PBE0+D3(BJ)-ATM predicts that a two-dimensional (2D) nanosheet of Al3Ga5Te2Se2S4 (remark: doubtful: it includes the strain energy of another functional's geometry) has an energy of mixing from Al4TeSeS2 and Ga4TeSeS2 as such sheets of -1.851 meV/atom.